Task: estimate the PET-OMat-S (machine-learned potential) result for Ga1 Mn1 Pt1 [F-43m, #216] (cell parameters taken from MnPtSb) (remark: without LO-TO splitting).
Answer: highest Γ-point phonon frequency 143 cm⁻¹

Q: What does r²SCAN give for Co2 Fe5 Mn1 Ni2 [P4/mmm, #123] (pressure: 6 GPa)?
A: The net magnetic moment μ is 2.21 μB/atom.

Task: estimate the HSE06@PBE result for a nanosheet of ordered Bi2Se1.5S1.5 (remark: doubtful).
Answer: electron affinity (EA) 3.49 eV

Task: estimate the GGA-PBEsol result for ordered Sn0.25Ge0.5Si0.25O2 [C2/m, #12] (uniaxial strain ε = -1% along [001]).
Answer: hole eff. mass (directional harmonic avg.) 1.339 m₀, energy difference ΔE with respect to the unstrained lattice 0.678 meV atom⁻¹ and uniaxial stress (tension positive) -1.984 GPa

Task: estimate the WC result for As1 B2 Sb1 [P3m1, #156].
Answer: elastic stiffness coefficient c33 299.8 GPa, elastic stiffness coefficient c44 81.45 GPa, Poisson's ratio (Hill) 0.158, theoretical Vickers hardness (Hv, empirical model) 14.94 GPa, polycrystalline longitudinal sound velocity 6.576 km/s and S-wave velocity of the polycrystalline material 4.193 km/s

Task: estimate the GGA-PBEsol result for B1 terbium monoarsenide ((001) biaxial strain, ε = -0.75%).
Answer: ρ 8.249 g/cm^3, nearest-neighbor distance averaged over all atoms 2.858 Å, minimum first-shell distance around Tb 2.858 Å, longest center-to-vertex distance in the Tb coordination polyhedron 2.882 Å and εzz (z normal to the (001) plane) 0.093 %

Q: What does GGA-PBE give for LiPSe2 [Cc]?
A: The hole eff. mass (directional harmonic avg.) is 0.358 m₀.

Task: estimate the PET-OMat-S (machine-learned potential) result for Al1 Si1 Sr1 [P-6m2, #187] (remark: without LO-TO splitting).
Answer: highest Γ-point phonon frequency 425 cm⁻¹

Task: estimate the MACE-MPA-0+D3(BJ) (machine-learned potential) result for HfPtSe4 [P2/m] (+0.8% biaxial strain in the (100) plane).
Answer: atomic volume 22.9 Å³/atom

Q: What does HSE06@PBE give for Ge5 Hf1 N8 [I-4, #82]?
A: The calculated band gap is 2.75 eV.

Measurements on InF3 (R-3c) at ambient pressure find a band gap of 8.2 eV.
Task: estimate the PBE0@PBE result for indium(III) fluoride [R-3c, #167] (pressure: 4 GPa).
Answer: calculated min. direct gap 7.259 eV

Task: estimate the rev-vdW-DF2 result for Mn2SbBr [R3m].
Answer: formation enthalpy 0.02 eV atom⁻¹

Q: What does TPSS give for Li2CaSi [P4/mmm] (P4/mmm order with 33% unlike pairs) (remark: doubtful)?
A: The N(E) within ~0.4 eV of EF is 0.515 states/eV per atom.

Task: estimate the GGA-PBE result for ordered InGa0.5Al0.5S3 [P-6m2, #187].
Answer: effective mass of electrons 0.09 m₀

Q: What does DFT-LDA give for Li3Fe3PdO8 [R-3m]?
A: The net magnetic moment μ is 0.89 μB/atom.

Q: What does GGA-PBEsol give for As4 Cs4 Ga1 V1 [I222, #23]?
A: The net magnetic moment μ is 0.01 μB/atom.